{"formula": "Cd2HgSe3", "sg": "No. 119", "xc": "vdW-DF-cx", "cell volume per atom [Å³/atom]": 29.5}